DFT results

* 4H-SiC (P63mc) with Se on 6.25% of the Si sites (3.0×10²¹ cm⁻³), periodic array of neutral dopants, site beside 4 C (quasi-cubic), at the undoped r2SCAN lattice, site symmetry m, no spin-orbit coupling: LAK on r2SCAN geometries (remark: not checked against measurements; another form is close in energy, and other methods may prefer it) computed mean position of the Se p gap level above E_VBM 1.91 eV, computed onset of the Se p impurity band in the band gap, measured from the valence band top 1.22 eV, computed top of the Se p level in the gap, above the valence band edge 2.38 eV, Se p gap-state occupancy 100 %, share on Se of the Se p level in the gap 29 %